crystal & case & method & remark & result \\
\hline
adsorbed SiH$_2$Cl$_2$ on the hydroxylated ($\bar{1}$11) surface of monoclinic ZrO$_2$, with 4.5 bridging OH groups per nm² & adsorbed as the whole molecule, 0.75 per square nanometre & r2SCAN+rVV10 & not checked against measurements; at best metastable, as a reacted form is lower in r2SCAN+rVV10; a bond of the surface opens & adsorption energy (negative if bound) -1.85 eV \\
Al(CH$_3$)$_3$* on Ru(10$\bar{1}$1) & - & optB88-vdW//rev-vdW-DF2 & the same calculation in rev-vdW-DF2 missed its lab check; some starts fell apart, so it may be short-lived & adsorption energy (negative if bound) -2.25 eV; formation energy (against Al(s), CH4(g) and H2(g)) -0.43 eV \\
C2H5OH(ads) on clean Pt(111) & adsorbed as the whole molecule, 0.94 per square nanometre & r2SCAN+rVV10 & this method missed its lab check & adsorption energy (negative if bound) -0.83 eV \\
HfCp(NMe2)3 adsorbed on amorphous HfO2 with 6.7 OH per nm² & adsorbed as the whole molecule, 0.84 per square nanometre & HSE06-D3//r2SCAN+rVV10 & not checked against measurements; one small patch, and a learned potential made the glass; at best metastable, as a reacted form is lower in r2SCAN+rVV10; a bond of the surface opens & adsorption energy (negative if bound) -1.61 eV \\
Sn(NMe2)4 adsorbed on bare cubic TaN(100), distorted & adsorbed as the whole molecule, 0.65 per square nanometre & r2SCAN+rVV10 & this method missed its lab check; the thin slab distorts; the surface is metastable, as it has a lower form; at best metastable, as a reacted form is lower in r2SCAN+rVV10 & adsorption energy (negative if bound) -3.59 eV \\
SiMe3(NEt2) adsorbed on bare Cu2O(111) & adsorbed as the whole molecule, 0.81 per square nanometre & RPBE-D3//r2SCAN+rVV10 & not checked against measurements; the surface is metastable, as it has a lower form & adsorption energy (negative if bound) -1.80 eV \\
CO adsorbed on Si(100)-(2×1) with one OH and one H per dimer, all OH on the same side of the row & adsorbed as the whole molecule, 0.85 per square nanometre & RPA+rSE@PBEsol//r2SCAN+rVV10 & not checked against measurements; at best metastable, as a reacted form is lower in r2SCAN+rVV10 & adsorption energy (negative if bound) -0.21 eV \\
CH$_3$CHCHC(CH$_3$)O* on Mo(110) & - & rev-vdW-DF2 & this method missed its lab check & adsorption energy (negative if bound) -3.06 eV; formation energy (against CH4(g), H2O(g) and H2(g)) 2.34 eV \\
NH$_2$ adsorbed on W(110)-(2×1)-O with 0.5 ML O in threefold hollows & adsorbed as the whole molecule, 0.88 per square nanometre & vdW-DF2 & not checked against measurements & adsorption energy (negative if bound) -3.12 eV \\
Hf(NMe2)4 adsorbed on bare MgO(100) & adsorbed as the whole molecule, 0.71 per square nanometre & rev-vdW-DF2//r2SCAN+rVV10 & not checked against measurements & adsorption energy (negative if bound) -1.40 eV \\
tBuOH adsorbed on α-cristobalite SiO2(101) with 4.9 single silanols per nm² & adsorbed as the whole molecule, 0.61 per square nanometre & HSE06-D3//r2SCAN+rVV10 & the same calculation in r2SCAN+rVV10 missed its lab check & adsorption energy (negative if bound) -0.97 eV \\
methanol on the bare InP(110) surface & adsorbed as the whole molecule, 0.68 per square nanometre & r2SCAN+rVV10 & this method missed its lab check & adsorption energy (negative if bound) -1.02 eV \\